## InAl<sub>2</sub>As<sub>3</sub> (space group #156), neutral In vacancy, supercell size: 24 atoms, reference: pure elements
DFT-LDA results
remark: doubtful
defect formation energy: 2.95 eV

## MgZnO2 (space group P-4m2), neutral Mg vacancy, 32-atom cell
DFT (PBE) results
net spin moment of the cell: 2 μB
largest spin moment on one atom: 0.277 μB